Simulation summary

Compound & Space group & System & Functional & Result & lab value \\
\hline
SnTiS$_3$Se & P3m1, No. 156 & neutral titanium-on-tin antisite (next to 6 S), 36-atom cell, μ$_i$ = μ$_i$(pure element) & r²SCAN+D3(BJ) & E$_{form}$ -2.4 eV & - \\
chalcopyrite CuInSe2 & I-42d & (110) surface, 6.2 Å film & DFT (PBE) & CBM depth below vacuum 4.3 eV & CuInSe2 (I-42d): electron affinity = 4.58 eV \\
beta-WP$_2$ & - & - & optB88-vdW & DOS within ~0.4 eV of E$_F$ 0.180 states/eV per atom & - \\
ordered Hg$_{0.5}$Zn$_{0.5}$S & R3m, No. 160 & antimony atom occupying a zinc lattice site, 1/7 substitution & r2SCAN meta-GGA & ΔE$_{sub}$ 3.0 eV & - \\
InGa4As5 & R3m & - & PET-OMat-S (machine-learned potential) & minimum optical phonon frequency ω$_{min}$ at the Γ point (imaginary modes negative) 35.24 1/cm & - \\
AgLiF$_2$ & Pmn2$_1$, No. 31 & - & HSE06@PBE & calculated VBM–CBM gap 2.9 eV & - \\
ordered Ge$_{0.9375}$Si$_{0.0625}$ & Pm, No. 6 & neutral missing germanium atom (site 2 of 15), 32-atom supercell, Ge-rich conditions & PET-MAD-S 1.6 (machine-learned potential) & E$_{form}$ 2.6 eV & - \\
NiCrAs & P$\bar{6}$2m, No. 189 & gallium atom occupying an arsenic lattice site (next to 3 Cr and 6 Ni), 1/9 substitution & DFT (PBE) & DOS within ~0.4 eV of E$_F$ 0.639 states/eV per atom; spin polarization near the Fermi level 23.84 %; total spin moment m$_s$ of the cell 27.4 Bohr magnetons; maximum local spin moment 2.883 Bohr magnetons & - \\
MoTiGe$_2$Si$_2$ & C2, No. 5 & (1 0 0)-oriented surface, film 4.2 angstroms in thickness & DFT (PBE) & workfunction 4.5 eV & - \\
GdErV2O8 & I-4m2 & - & r2SCAN meta-GGA & magnetic moment per atom 0.8 μB per atom & - \\
InSc$_2$N$_3$ & P$\bar{3}$m1, No. 164 & (10$\bar{1}$0)-oriented surface, film 11.1 angstroms in thickness & r2SCAN meta-GGA & mean NN distance 2.126 Å; height difference between the highest and lowest nuclei in the film 10.08 Å; separation of the closest pair of atoms 1.997 Å & - \\
VMoN2 & P63/mmc & neutral Mo vacancy, 32-atom cell, from the pure elements & r2SCAN meta-GGA & E$_{form}$ 2.3 eV & - \\